{"compound": "niobium boride (Nb3B2)", "space_group": "P4/mbm", "system": "+2% uniaxial strain along [110]", "method": "r²SCAN", "average strain perpendicular to the loading direction [%]": -0.449}
{"compound": "PtGe6S2Se5", "space_group": "C2/m", "method": "PBEsol", "average nearest-neighbor distance at the 6-coordinate Pt site [Å]": 2.688}
{"compound": "barium scandium oxide (Ba3Sc4O9)", "space_group": "R-3", "system": "-1% biaxial strain in the (0001) plane", "method": "HSE06", "remark": "doubtful: the cell's symmetry or starting geometry may have kept it from a lower structure", "calculated Eg [eV]": 5.0}
{"compound": "Sr4SeTe3", "space_group": "Cmmm", "method": "PBEsol", "Debye temperature ΘD from the average sound velocity [K]": 221.5}
{"compound": "sodium tin bromide (Na2SnBr4)", "space_group": "Cmmm", "method": "PBEsol", "remark": "without LO-TO splitting", "highest phonon wavenumber at q = 0 (without LO–TO splitting) [cm⁻¹]": 182}
{"compound": "PdFe6 intermetallic", "space_group": "C2/m", "method": "PET-OMat-S (machine-learned potential)", "B0 [GPa]": 156}
{"compound": "Cs2CdSnTeSe3", "space_group": "P21", "method": "SevenNet-l3i5 (machine-learned potential)", "atomic volume [A^3/atom]": 38}
{"compound": "titanium copper boride (TiCuB)", "space_group": "P-3m1", "system": "+3% biaxial strain in the (0001) plane", "method": "r²SCAN", "unit-cell edge length a [Å]": 3.075, "c-axis lattice parameter [Å]": 8.776, "theoretical density [g/cc]": 5.647, "⟨dNN⟩ [Å]": 2.192, "minimum first-shell coordination distance d_min of B [Å]": 1.776, "longest center-to-vertex distance in the B coordination polyhedron [Å]": 1.776}